tetragonal BaScP(100) slab [P4/nmm], 10.5 Å film by LDA → calculated band gap 0.0 eV